First-principles data

monoclinic CsBaScBr6 (P2_1) by r²SCAN+rVV10 -> volume 33.6 Å³ per atom
LaPdCuSi2 (I-4m2) by DFT (LDA) -> volume 16.9 Å³ per atom
rhombohedral Ba4Pd5Si3 (R3) by DFT-r2SCAN -> volume 25.7 Å³ per atom
trigonal Tc2Pt3B2 (P-3m1) by DFT-PBEsol -> volume 12.2 Å³ per atom